Simulation summary

ScCo2Ni4 (I4/mmm) by DFT-r2SCAN -> net moment 0.76 μB per atom
Rb3TlCr2Br9 (P-3m1) by r2SCAN+U+rVV10 -> net moment 0.00 μB per atom
Na2NiCl2F2 (C2/m) by r2SCAN+U -> net moment 0.29 μB per atom
ZrCo4Sn (F-43m) by DFT-r2SCAN -> net moment 1.01 μB per atom
Ra2SrOsO6 (I4/m) by DFT-r2SCAN -> net moment 0.00 μB per atom
Tl2MgV3F12 (C2/m) by r2SCAN+U -> net moment 0.39 μB per atom
Li8ScO6 (R-3) by DFT-r2SCAN -> net moment 0.07 μB per atom
Mn2NiP (I-4) by DFT-r2SCAN -> net moment 0.00 μB per atom
Y3IrO7 (Cmcm) by DFT-r2SCAN -> net moment 0.00 μB per atom
MgV3O8 (Cm) by r2SCAN+U -> net moment 0.08 μB per atom
CsAmI3 (Cmcm) by r2SCAN+rVV10 -> net moment 1.40 μB per atom
ScTiO3 (R-3) by r2SCAN+U -> net moment 0.00 μB per atom
MnBO3 (C2/c) by r2SCAN+U -> net moment 0.80 μB per atom
MoFeSb (F-43m) by DFT-r2SCAN -> net moment 0.31 μB per atom
Tl4CeY3Se8 (R-3m) by r2SCAN+rVV10 -> net moment 0.06 μB per atom
Ni6GeSe2 (I4mm) by DFT-r2SCAN -> net moment 0.01 μB per atom
Cr2Ru5 (C2/c) by DFT-r2SCAN -> net moment 0.00 μB per atom
Ca4Mg4O(PO4)4F3 (C2) by DFT-r2SCAN -> net moment 0.03 μB per atom
AgNiSe2 (P6_3/mmc) by DFT-r2SCAN -> net moment 0.00 μB per atom
CoSc6Te5 (C2/m) by r2SCAN+rVV10 -> net moment 0.00 μB per atom
LiEuUF8 (I-4) by r2SCAN+U -> net moment 0.73 μB per atom
Nb2MnB2 (P4/mbm) by DFT-r2SCAN -> net moment 0.00 μB per atom
Hf6Co16Ge7 (Fm-3m) by DFT-r2SCAN -> net moment 0.00 μB per atom
ThMn2Ge2 (I4/mmm) by DFT-r2SCAN -> net moment 0.00 μB per atom